Compound; Case; Method; Remark; O 1s binding energy (referenced to the vacuum level of the adsorbate-free surface, calibrated to one measured line) [eV]; ΔEB(O 1s) relative to the substrate line [eV]
a-SiO2 (4.1 Si-CH3/nm²); "O atom (in CO2; bonded to C, and to Si of the surface) of reacted CO2 (turned into C2H3O2 (with CH3 from the slab, on Si)), adsorption density 0.69 nm⁻²"; PBEsol ΔSCF on r2SCAN+rVV10 geometries; "its lab check passed, but had no case like this; one small patch, and a learned potential made the glass; other products may be lower"; 537.89; 0.59